{"formula": "NH3* dissociation to NH2* and H* on the Ru(10-15) surface at a Cp precoverage of 1.8 nm⁻²", "case": "slab cell with a surface area of 1.69 nm²", "xc": "optB88-vdW//rev-vdW-DF2", "remark": "the same calculation in rev-vdW-DF2 missed its lab check on clean surfaces' barriers", "activation barrier relative to the adsorbed reactant [eV]": 0.93, "activation energy of the reverse reaction from the separately adsorbed products [eV]": 1.57}